formula & case & functional & remark & nearest-neighbor distance from the molecule's Cl to surface Cu [angstrom] & shortest distance from the molecule's Hf to an inhibitor's O [angstrom] & precursor Hf height above the top non-hydrogen atom of the undisturbed layer [angstrom] & Bader net charge of the adsorbate [e] \\
\hline
Cu(111) (clean surface) & HfCl4 adsorbed on a full inhibitor layer of acetylacetone (enol) (bound by Hacac → C5H7O2* + ½ H2; 2.7 per nm²), lateral cell area: 1.48 nm² & r2SCAN+rVV10 & the inhibitors move aside, over an unknown barrier & 2.37 & 2.07 & -0.9 & -0.14 \\